When ZnInAsSe (space group R3m) is calculated with HSE06 with spin-orbit coupling, the n-side electron DOS mass is 0.12 m_e and the computed Eg^dir − Eg is 0.00 eV.
When BaHoAgSe3 (space group Cmcm) is calculated with r²SCAN+rVV10, the incompressibility is 52 GPa.
When Sr3As4 (space group Fdd2) (temperature: 900, carriers: holes, doping: 19) is calculated with r²SCAN's bands with HSE06's correction to the gap (with spin-orbit coupling), the computed band gap with SOC is 1.15 eV.
When YInO3 (space group P63cm) is calculated with an independent-particle absorption spectrum (r²SCAN+rVV10, shifted to HSE06's gap), the computed absorption onset relative to the band gap is 0.35 eV, the optical birefringence at 589 nm is 0.016 and the real refractive index (589 nm) is 1.99.
When KLiZnO2 (space group C2/m) is calculated with r²SCAN+rVV10, the computed band gap is 2.90 eV.
We ran r2SCAN on Li3ScO3 (space group R-3) and found that its lattice thermal conductivity along the a axis at 300 K from the Boltzmann transport equation with r2SCAN is 8.41 W/(m·K), its lattice contribution to the thermal conductivity along b at 300 K (Boltzmann transport, r2SCAN meta-GGA) is 8.41 W/(m·K), its r2SCAN BTE lattice thermal conductivity along c at 300 K is 6.51 W/(m·K), its phonon mean-free-path at a normalised accumulated thermal conductivity of 0.5 at 300 K (Peierls–Boltzmann equation, r²SCAN) is 34.2 nm, its mean κ_lat at 300 K with no phonon–isotope scattering (r2SCAN phonon BTE) is 7.81 W/(m·K) and its Γ_4ph/Γ_total of heat-carrying phonons at 300 K (r2SCAN, BTE) is 3.7 %.
When B-Nb2O5 (space group C2/c) (gap: own, wavelength: 589, thickness: 500) is calculated with r2SCAN, the computed absorption onset relative to the band gap is 0.23 eV, the computed Kane parameter Ep for the transition across the lowest direct bandgap is 0.08 eV, the real refractive index (589 nm) is 2.41 and the optical birefringence at 589 nm is 0.219. When Nb2O5 (C2/c) is measured, the refractive index is 2.64 (B, at 632.8 nm).
When Ag2BeGeTe4 (space group I-4) is calculated with r²SCAN+rVV10, the volume is 28.2 A^3/atom.